{"compound": "MgZnO2", "space_group": "Pmc21", "system": "Si on O's site, an ordered alloy, on the 2a site with 2 Mg + 2 Zn neighbours at a mean 1.98 Å", "method": "G0W0 from r2SCAN + r2SCAN relaxation energies", "remark": "an unsure finite-size correction; a charge may not be stable; the host's gap may be too narrow; a doubtful quasiparticle; not converged with the cell's size; not checked against measurements", "charge-state transition level (3+/2+) referenced to the VBM [eV]": 3.19}
{"compound": "Ge4Se3S", "space_group": "P-1", "system": "substitutional tin impurity at the selenium site, an ordered alloy, on the 2i site with 3 Ge neighbours at a mean 2.57 Å", "method": "DD-RSH-CAM", "charge-state transition level (2+/0) referenced to the VBM [eV]": 0.34, "charge-state transition level (2+/0) under the CBM [eV]": 1.07}
{"compound": "disilicon dinitride oxide", "space_group": "Cmc21", "system": "nitrogen on the oxygen site next to oxygen on the nitrogen site, in its lowest form at each charge", "method": "DD-r2SCAN", "remark": "its two charges lie on unlike sites or axes; not checked against measurements", "charge-state transition level (+/0) referenced to the VBM [eV]": 2.07, "∂(ε(+1/0) − E_VBM)/∂P [meV/GPa]": 7, "pressure coefficient of EC − ε(+1/0) [meV/GPa]": 56}
{"compound": "monoclinic hafnium oxide", "system": "substitutional tungsten impurity at the hafnium site next to an oxygen vacancy, on the O site with 3 Hf neighbours at a mean 2.08 Å, net spin 3 μB at charge -1 and 2 μB at charge -2", "method": "r2SCAN", "remark": "the spin is unsure; this method missed its lab check", "charge-state transition level (-/2-) referenced to the VBM [eV]": 4.01, "charge-state transition level (-/2-) under the CBM [eV]": 0.58}